Computed values

Crystal	Space group	Functional	Atomic volume [A^3/atom]
orthorhombic Ge1 O4 Ti1	Cmmm	rigid-ion Morse (force field)	9.9